DFT results

We ran HSE06 on CuMg2AlSe4 (I-42m) and found that its enthalpy of formation is -1.10 eV/atom. We ran r²SCAN on LiGePS (Pca21, orthorhombic) and found that its enthalpy of formation is -0.67 eV/atom. When CaNi12 (I4/mmm) is calculated with r²SCAN, the enthalpy of formation is 0.01 eV/atom. We ran r²SCAN on NaEuTa2O6 (Fm-3m) and found that its enthalpy of formation is -3.02 eV/atom.